Task: estimate the r2SCAN+SOC result for orthorhombic In2SeBr2Cl2 (Fmmm, #69).
Answer: enthalpy of formation -0.61 eV per atom

Q: What does MACE-MPA-0 (machine-learned potential) give for tetragonal HfCu (P4/nmm, #129)?
A: The enthalpy of formation is -0.17 eV per atom.

Q: What does rVV10 give for monoclinic CuSnSeS2 (C2/m, #12)?
A: The enthalpy of formation is -0.28 eV per atom.

Q: What does r2SCAN+D3(BJ)+SOC give for monoclinic Nb2HgCl6 (C2/m, #12)?
A: The enthalpy of formation is -1.30 eV per atom.

Q: What does r²SCAN give for CaAg2SiSe2S2 (C2)?
A: The enthalpy of formation is -0.88 eV per atom.

Q: What does r²SCAN give for Be3PbS3Se (P3m1)?
A: The enthalpy of formation is -0.84 eV per atom.

Task: estimate the SG4 result for trigonal TaW5 (P-3m1, #164).
Answer: enthalpy of formation -0.07 eV per atom

Q: What does RPA@PBEsol give for tetragonal MnInAl2 (I4/mmm, #139) (remark: doubtful: it includes the strain energy of another functional's geometry)?
A: The enthalpy of formation is 0.03 eV per atom.

Q: What does BEEF-vdW give for GaAl2B2N5 (Imm2) (remark: doubtful: it includes the strain energy of another functional's geometry)?
A: The enthalpy of formation is -0.81 eV per atom.

Task: estimate the r²SCAN result for rhombohedral Zr2AlN (R-3m, #166).
Answer: enthalpy of formation -1.18 eV per atom

Task: estimate the r2SCAN+rVV10 result for tetragonal Sr2IrCoSi2 (P-4m2, #115).
Answer: enthalpy of formation -0.61 eV per atom

Q: What does AM05 give for orthorhombic Mo2SbP (Pmn21, #31)?
A: The enthalpy of formation is -0.26 eV per atom.